Simulation summary

crystal & space group & case & functional & remark & highest zone-center phonon [cm⁻¹] \\
\hline
Nb-Mn compound Nb$_{8}$Mn & I4/mmm, no. 139 & - & GFN1-xTB (tight binding) & without LO-TO splitting & 205 \\
BiPTe & Pnma, no. 62 & - & PET-MAD-S 1.6 (machine-learned potential) & without LO-TO splitting & 341 \\
Mo3MnIn2C2 & P3m1 & - & PET-OMat-S (machine-learned potential) & without LO-TO splitting & 584 \\
Hf$_{2}$TaFe$_{4}$Ge$_{4}$ (hafnium tantalum iron germanide) & Immm, no. 71 & - & MACE-MPA-0 (machine-learned potential) & without LO-TO splitting & 294 \\
Al$_{2}$In$_{2}$P$_{3}$Sb & R3m, no. 160 & - & MACE-MPA-0 (machine-learned potential) & without LO-TO splitting & 418 \\
PbBi$_{2}$O$_{6}$ (lead bismuth oxide) & P-31m, no. 162 & - & MACE-MPA-0 (machine-learned potential) & without LO-TO splitting & 557 \\
ZnIn4P4S & R3m & - & SevenNet-0 (machine-learned potential) & without LO-TO splitting & 339 \\
TaFe6Zn & P4/mmm & - & PET-OMat-S (machine-learned potential) & without LO-TO splitting & 281 \\
BiAsTe & Pnma, no. 62 & - & PET-OMAD-S (machine-learned potential) & without LO-TO splitting & 214 \\
Mg-Mn-Rh-Pt compound MgMnRhPt & F-43m, no. 216 & - & DFT-PBEsol & without LO-TO splitting & 321 \\
C$_{5}$H$_{5}$Br$_{5}$ & P2$_{1}$/c, no. 14 & under an applied pressure of 2 GPa & r2SCAN+D3(BJ) & without LO-TO splitting & 3160 \\
Ca-Ni-Al compound Ca$_{2}$Ni$_{2}$Al & Immm, no. 71 & - & MACE-MPA-0 (machine-learned potential) & without LO-TO splitting & 295 \\
V$_{9}$Se$_{8}$ (vanadium selenide) & P1, no. 1 & - & PET-OMAD-S (machine-learned potential) & without LO-TO splitting & 328 \\
Hf4NbCrN6 & Amm2 & - & PET-OMat-S (machine-learned potential) & without LO-TO splitting & 661 \\
Sr$_{2}$Ca$_{2}$SbBiSe & I4mm, no. 107 & - & PET-MAD-S 1.6 (machine-learned potential) & without LO-TO splitting & 351 \\
MnPtCoGe & F-43m & - & DFT-PBEsol & without LO-TO splitting & 232 \\
Co-Ag-Cu compound Co$_{3}$Ag$_{2}$Cu$_{2}$ & I4mm, no. 107 & - & SevenNet-l3i5 (machine-learned potential) & without LO-TO splitting & 266 \\
W-Pd compound WPd$_{3}$ & Pm-3n, no. 223 & - & hybrid DFT (HSE06) & without LO-TO splitting & 363 \\
LiAs$_{3}$O$_{8}$ & C2/m, no. 12 & - & DFT-PBEsol & without LO-TO splitting & 977 \\
Hf-Mn-Fe-Co compound Hf$_{4}$Mn$_{2}$Fe$_{3}$Co$_{3}$ & R-3m, no. 166 & - & DFT-PBEsol & without LO-TO splitting & 342 \\
C$_{14}$H$_{16}$Cu$_{2}$N$_{8}$S$_{4}$ & P-1, no. 2 & under an applied pressure of 1.5 GPa & r2SCAN+D3(BJ) & without LO-TO splitting & 3600 \\
Mn-Co compound Mn$_{4}$Co$_{5}$ & I4/mmm, no. 139 & - & DFT-PBEsol & without LO-TO splitting & 298 \\
Lu-Cu-Bi compound LuCuBi$_{2}$ & P4/nmm, no. 129 & - & hybrid DFT (HSE06) & without LO-TO splitting & 136 \\
Zr3Ni2Cu & P4/mmm & - & EAM (force field) & without LO-TO splitting & 228 \\
YScSe (yttrium scandium selenide) & P4/nmm, no. 129 & - & PET-MAD-S 1.6 (machine-learned potential) & without LO-TO splitting & 316 \\
PtRb$_{2}$C$_{6}$N$_{6}$ & P-31m, no. 162 & - & DFT-PBEsol & without LO-TO splitting & 2257 \\
Ca$_{4}$SbSe$_{2}$Cl & I4/mmm, no. 139 & - & MACE-MPA-0 (machine-learned potential) & without LO-TO splitting & 216 \\
Fe-Pt-Pd-Ni compound Fe$_{2}$Pt$_{2}$PdNi & P4mm, no. 99 & - & PET-OMat-S (machine-learned potential) & without LO-TO splitting & 281 \\
Mg$_{2}$VO$_{3}$ (magnesium vanadium oxide) & P-3m1, no. 164 & - & PET-OMat-S (machine-learned potential) & doubtful: it relaxed to a cell whose proportions differ from the given one's by over 8%; without LO-TO splitting & 590 \\
Pd-Cu-In compound PdCuIn & P-6m2, no. 187 & - & PET-OMat-S (machine-learned potential) & without LO-TO splitting & 205 \\
YbCd$_{2}$P$_{2}$ (ytterbium cadmium phosphide) & P-3m1, no. 164 & - & DFT-PBEsol & without LO-TO splitting & 258 \\
Al$_{3}$Ga$_{5}$TeSe$_{7}$ & P3m1, no. 156 & - & PET-OMat-S+D3(BJ) (machine-learned potential) & without LO-TO splitting & 442 \\